Simulation summary

bare molybdenum(110), full inhibitor layer of benzoic acid (bound by PhCOOH → C7H5O2* + ½ H2), 2.0 molecules per nm² in a 1.54 nm² surface cell by optB88-vdW//r²SCAN+rVV10 (remark: r2SCAN+rVV10 missed its lab check on layers' densities and losses) => average energy change of the reaction per molecule -4.11 eV, reaction energy for re-adsorption of the most weakly bound molecule -4.59 eV